Calculated properties

When Au2HgSiSe4 (I-42m) is calculated with r2SCAN0, the atomic volume is 25 Å³ per atom.